At the harmonic transition-state theory on RPBE//rev-vdW-DF2 level, Ir(cyclo[C(CH2)CHCHCHCH])(cod)* → Ir(cod)* + cyclo[C(CH2)CHCHCHCH]* on Ir(111) (cod: 1,5-cyclooctadiene) (remark: an adsorbate's ring lies on the surface, and has nearly left its metal) shows a log10(k_f/s⁻¹) at 200 °C of 9.9, a log10(k_f/s⁻¹) at 300 °C of 10.6 and a log10(k_f/s⁻¹) at 400 °C of 11.0.
According to TASK, H_i point defect near the interface of a-ZrO2 on a-Al2O3 (1.9 Å into the amorphous ZrO2 from interface 2, bonded to 1 O at charge +1, bonded to 2 Zr at charge -1) (remark: one site in one model; shallow levels aren't counted) has a most stable defect charge state with the Fermi energy at the amorphous ZrO2 valence-band edge of 1 e and a q at E_F = E_CBM of amorphous ZrO2 of -1 e.
At the DFT (r2SCAN) level, an O atom (bonded to 4 In; 3.79 Å from the defect) at interstitial H (charge -1; as H on metal; nearest metals In at 2.1 Å, In at 2.2 Å, In at 2.4 Å, In at 2.5 Å and In at 3.2 Å) in amorphous In2O3 (a-In2O3) (remark: such values missed their lab check; a learned potential made the glass; usually not the lowest form at this charge; includes a lasting rearrangement of the glass) shows a ¹⁷O quadrupole coupling C_Q (eQV_zz/h) of -2.57 MHz and an asymmetry parameter η of the electric field gradient tensor of 0.88.
At the PW6B95-D3(BJ)//ωB97X-D3(BJ) level, the formation of Ta(SiCl3)(CH3)3Cl from Ta(CH3)3Cl2 and SiCl2 via gas-phase insertion (remark: the same calculation in ωB97M-V missed its lab check on transition metals' reaction enthalpies) shows a ΔH of reaction at 298 K of -80.9 kJ mol⁻¹.
According to HSE06-D3//r2SCAN+rVV10, OH adsorbed on AlN(10-10), with one OH on each top Al and one H on each top N (coverage 1.08 per nm², intact) (remark: not checked against measurements; the surface is metastable, as it has a lower form; at best metastable, as a reacted form is lower in r2SCAN+rVV10; a bond of the surface opens) has an E_ad (negative values indicate attraction to the surface) of -0.35 eV.
At the HISS level, Nb on Al's site in alpha-Al2O3 (R-3c) (net spin 0 μB at charge +2 and 1 μB at charge +1) (remark: this method missed its lab check) shows a (2+/+) CTL above the VBM of 3.97 eV and a (2+/+) CTL below the CBM of 5.47 eV.
At the RPBE//r2SCAN+rVV10 level, the reaction O-Mn(iPr-amd)* + NH3 → O-Mn(NH2)* + HiPr-amd (co-reactant's ligand exchange; following O-H* + Mn(iPr-amd)2 → O-Mn(iPr-amd)* + HiPr-amd; the grafted Mn is bonded to one O and one OH of the surface; iPr-amd = N,N'-diisopropylacetamidinato) on SiO2(101) surface (α-cristobalite) bearing 4.9 OH/nm² as single silanols (1.63 nm² cell) (remark: not checked against measurements; includes a rearrangement after desorption; other bonds change too) shows a desorption energy of the volatile product of -1.14 eV.
At the PBE0-D3(BJ) on r2SCAN+rVV10 geometries level, the reaction Si-O + HBr → Si-Br + H-O of one molecule with one Si-O bond in non-crystalline MgSiO3 (at one 1.73 Å bond picked as typical, with the attacked Si bonded to 4 O, and the leaving O to 2 Si and 1 Mg at angles of 120° and 132° to the bond) (remark: the same calculation in r2SCAN+rVV10 missed its lab check on reaction energies; a learned potential made the glass; other bonds change too; the search is unsure in glasses with a metal; the molecule falls apart with no barrier) shows an energy change on reaction, starting from the free gas and the gas-free glass (negative when favoured) of 1.12 eV.
At the HSE06 ΔSCF on r2SCAN geometries level, an O atom (neighbours Ga at 1.84 Å (which has 4 O), Ga at 1.89 Å (5 O), Zn at 2.02 Å (5 O)) in amorphous Ga-Zn-O with Ga:Zn = 5:1 (defect-free, quenched sample 8) (remark: not checked against measurements; a learned potential made the glass) shows a core-electron binding energy shift ΔCEBE of O 1s from the O mean in the defect-free film of -0.15 eV.
According to hybrid DFT (HSE06), a substitutional sodium dopant in diamond (C) (charge -1, spin 1, about C2v symmetry, nucleus: C with 4 C at 1.52 to 1.55 Å, 2.24 Å from the atom with the most spin, mean of 2 alike) has an isotropic ¹³C hyperfine coupling constant of 22.1 MHz, a dipolar part of the ¹³C hyperfine interaction, (A∥ − A_iso)/2 of 2.45 MHz, a net unpaired spin inside the atomic Voronoi polyhedron of 0.040 electrons, a s-projected spin magnetization within the atom's PAW sphere of 0.006 electrons and a site-projected net spin of p character (PAW sphere) of 0.023 electrons.
At the r2SCAN+rVV10 level, wurtzite ZnO with substitutional Li on 8.33% of cations, charge-compensated by O vacancies on 4.17% of the O sublattice (stress-free, one quasi-random Zn44Li4O46 cell, uniform polarization reversal through the layered hexagonal structure) (remark: this method missed its lab check; real films switch at far lower fields) shows a forward intrinsic coercive field (maximum-slope estimate from the switching path) of 15.1 MV/cm and an E_c (intrinsic, max. path slope, backward) of 14.3 MV/cm.
According to r2SCAN+rVV10, the reaction N-H* + SiMe3(NMe2) → N-SiMe3* + HNMe2 (first ligand exchange) on θ-TaN(0001), with a full layer of NH in the places of the next N (0.89 nm² cell) (remark: its electronic state is in doubt) has a Si-N bond length of the newly formed bond in the product of 1.73 Å.
According to rev-vdW-DF2 on r2SCAN+rVV10 geometries, one Pb atom on a free-standing trigonal-prismatic (1H) MoSe2 monolayer with two adjacent Se top-bottom pairs missing (remark: not checked against measurements; leaving the opening costs more) has a through-plane migration barrier across the sheet from the landing site of 1.93 eV.
At the r2SCAN+rVV10//rev-vdW-DF2 level, SiHI2(ads) → SiHI(ads) + I(ads) on Ti5Si3(0001) with mixed Si/Ti termination (remark: the same calculation in rev-vdW-DF2 missed its lab check; run without spin, with rev-vdW-DF2's change with spin added; the program warned about an electronic state; further bonds break past the saddle) shows an E_a from the adsorbed reactant of 0.82 eV.
According to ωB97M-V//ωB97X-D3(BJ), gaseous Mn(iPr-amd)2 (name: bis(N,N'-diisopropylacetamidinato)manganese) (remark: spin-contaminated) has a N 2p contribution to the orbital from which the electron is removed in vertical ionisation of 84 %, a C 2p contribution to the orbital from which the electron is removed in vertical ionisation of 6 % and a root-mean-square orbital radius r_rms of the electron removed by vertical ionization of 1.9 Å.
At the DFT (PBEsol) level, substitutional Ru on Sc sites at the Al3Sc(111)/TaN(0001) interface (WC-type TaN, Ta-terminated) (one solute atom per 0.87 nm², matched at 1:4 surface cells, rotated by 0°, TaN strained by -1.6% and -1.6%) (remark: not checked against measurements; an idealized interface, with no sites tried inside the TaN) shows an E_seg at the most stable segregation site, relative to a substitutional site in bulk Al3Sc (negative if bound) of -1.00 eV.
According to r2SCAN+rVV10, a free-standing 6-cation-layer film of hexagonal P-3m1 La2O3 with (0001) faces (indexed on a 3.9 × 3.9 × 6.1 Å cell, 2×2 cell, bare, doped with 1 Y for La per 53 Å² cell, dopants in the second cation layer) (remark: this method missed its lab check) has an yttrium segregation energy with respect to the slab center (negative values favor segregation) of -0.119 eV per Y.
According to DFT (r2SCAN), W on Hf's site in HfO2 (Pca21) (net spin 3 μB at charge -1 and 2 μB at charge -2) (remark: one charge is never the lowest (negative U)) has a total mass-weighted distortion ΔQ (-1/-2) of 5.15 amu^½ Å and a maximum displacement of any atom between the q = -1 and q = -2 geometries of 0.37 Å.
According to PBEsol on HSE06 geometries, a silicon-on-carbon antisite defect complexed with a magnesium dopant on a silicon site in 4H-SiC (4H polytype, charge -1, spin 1/2, on the quasi-cubic site of C and the quasi-cubic site of Si, about C3v symmetry, nucleus: C with 3 Si at 1.81 to 1.84 Å and 1 Mg at 2.03 Å, 3.17 Å from the atom with the most spin, mean of 3 alike) has an isotropic ¹³C hyperfine coupling constant of 19.7 MHz, a dipolar part of the ¹³C hyperfine interaction, (A∥ − A_iso)/2 of 6.06 MHz and a net unpaired spin inside the atomic Voronoi polyhedron of 0.065 electrons.
According to r2SCAN ΔSCF on r2SCAN+rVV10 geometries, a C atom (in C2H6N; bonded to 3 H and N; one of 2 alike) of the adsorbed product of the step Ti(NMe2)4 → Ti(NMe2)3* + NMe2* on bare Cu(100) slab (coverage 0.99 per nm²) (remark: its lab check passed, but had no case like this; the product may have lower forms) has a C 1s binding energy (referenced to the Fermi level, calibrated to one measured line) of 285.24 eV.
At the ωB97M-V//ωB97X-D3(BJ) level, gaseous InMe2(iPr-amd) (name: (N,N'-diisopropylacetamidinato)dimethylindium) (remark: the ion is at best metastable) shows a ⟨r²⟩^(1/2) of the extra electron's orbital in the rearranged anion of 2.2 Å.
At the optB88-vdW//rev-vdW-DF2 level, scission of surface-bound CCCHCO into surface-bound CHCC and CO on Rh(100) (remark: the same calculation in rev-vdW-DF2 missed its lab check) shows an E_a from the adsorbed reactant of 0.53 eV.
At the HSE06 at r2SCAN's lattice level, interstitial H next to interstitial H in zinc-blende GaSb (F-43m) (charge 0, C1 but nearly Cs symmetry, local vibrational mode: the highest of 4, mainly a stretch of H-H) shows a harmonic wavenumber for a supercell of 64 lattice sites with single-k-point sampling of 4096 cm⁻¹.
At the r2SCAN+rVV10 level, a metal-ferroelectric-metal stack of (111)-oriented Pca2_1 Hf0.5Zr0.5O2 and Rh(111) electrodes at zero bias (6 cation planes thick, ordered alloy, fcc Rh strained to fit the film, abrupt single-domain model, polarization counted from cubic fluorite, with 1/2 F added for each outermost cation at its top interface, polarized away from the top interface, at the interface that the polarization points toward) (remark: not checked against measurements) shows a surface density of contacts between the film's O and the electrode's Rh of 6.6 per nm², a shortest O(film)–Rh(electrode) distance of 2.01 Å, an average length of interfacial contacts between O atoms of the film and Rh atoms of the electrode of 2.06 Å, a surface density of contacts between the film's Zr and the electrode's Rh of 17.7 per nm², a shortest Zr(film)–Rh(electrode) distance of 2.86 Å and an average length of interfacial contacts between Zr atoms of the film and Rh atoms of the electrode of 3.36 Å.